DFT results

| Crystal | Symmetry | System | Theory | Remark | Result |
|---|---|---|---|---|---|
| tetragonal CCoInSc₂ | P4/mmm, #123 | - | DFT-r2SCAN | - | Curie–Weiss temperature 220 K; spin-wave velocity vsw (maximum) 49 km/s |
| Rb2Au2Sn | C2/c | - | DFT-r2SCAN | - | electric field gradient Vzz at Au 30.2 ×10²¹ V/m²; ηQ(Au) 0.32 |
| triclinic NaP₁₅ | P1̄, #2 | - | HSE06 + SOC | - | undoped electrical conductivity over relaxation time at 900 K 3.6e-05 ×10¹⁸ per Ω m s |
| hexagonal BO₃SbSr₃ | P6₃/mmc, #194 | lithium substitutional on strontium (Li_Sr), site 4f at 1/3 2/3 0.61 | DD-RSH-CAM | further charges may be stable | (0/−1) acceptor level above the valence band 0.98 eV; (0/−1) acceptor level below the conduction band 2.53 eV |
| tetragonal NbTa₈ | I4/mmm, #139 | - | DFT-r2SCAN | - | lowest volume plasmon energy Ep 20.20 eV |
| tetragonal FeHfPt₂ | P4/mmm, #123 | - | DFT-r2SCAN | - | electric field gradient Vzz at Pt 4.45 ×10²¹ V/m²; ηQ(Pt) 0.99 |
| orthorhombic La₃O₇Tc | Cmcm, #63 | - | DFT-r2SCAN | - | Curie–Weiss temperature -140 K; spin-wave velocity vsw (maximum) 27 km/s |
| trigonal Te (101̄0) deposited on orthorhombic FeSe₂ (101) | - | - | r2SCAN+rVV10 with HSE06 band edges | - | valence-band offset (film minus the substrate) 0.61 eV; conduction-band offset (film minus the substrate) -0.58 eV |
| melt-quenched amorphous Se₀.₅₃₂Sb₀.₂₄Te₀.₁₇₈Ge₀.₀₅ | - | - | r2SCAN+D3 | a learned potential made the glass | theoretical electronic gap not counting tail states 1.334 eV |
| hexagonal AuNdSn | P6₃/mmc, #194 | 197Au Mössbauer resonance | DFT-r2SCAN | - | quadrupole splitting ΔEQ of Au 3.32 mm/s; electric field gradient Vzz at Au 31.3 ×10²¹ V/m²; ηQ(Au) 0.00 |
| tetragonal AlY₄Zn | P4/mmm, #123 | - | DFT-r2SCAN | - | magnitude of CQ(Al) 4.55 MHz; maximum aluminum nuclear quadrupole resonance (NQR) frequency 1.37 MHz |
| AgAsO2 | C2 | - | DFT-r2SCAN | - | rms displacement of Ag along the a axis at 298 K 0.118 Å; Ag rms displacement from equilibrium along b, ⟨u_b²⟩^(1/2), at 298 K 0.164 Å; Ag c-axis RMS displacement at 298 K 0.136 Å; rms displacement of As along the a axis at 298 K 0.102 Å; As rms displacement from equilibrium along b, ⟨u_b²⟩^(1/2), at 298 K 0.101 Å; As c-axis RMS displacement at 298 K 0.103 Å |
| Al (110)/single-layer antimonene contact | - | - | r2SCAN+rVV10 | - | change in vacuum level upon adsorption of the 2D material 0.204 eV |
| ZnBr2 | I41/acd | interstitial Cu | r2SCAN+rVV10 with HSE06 band edges | - | ZPL for capture of a valence-band hole (initial charge state -1) 3.00 eV; PL peak position for radiative hole capture by the -1 charge state 2.14 eV |
| monoclinic In₅MgTe₈ | C2, #5 | - | r2SCAN+rVV10 | - | B/G 3.57 |
| HfZr3Au2 | P4mm | - | DFT-r2SCAN | - | electric field gradient Vzz at Hf 4.68 ×10²¹ V/m²; magnitude of CQ(Hf) 381 MHz; maximum hafnium nuclear quadrupole resonance (NQR) frequency 81.7 MHz |